First-principles data

When S6 Sb2 Si1 in C2/c is calculated with r2SCAN+rVV10, the E_exf is 15.5 meV/Å². When W4S9 in R3m is calculated with r2SCAN+D4, the E_exf is 11.7 meV/Å², the IP of the freestanding monolayer is 6.06 eV, the total magnetic moment per area of an isolated single layer is 0 μB per nm², the computed smallest direct bandgap minus fundamental bandgap of an isolated layer is 0.00 eV and the computed Eg(monolayer) − Eg(bulk) is 0.01 eV.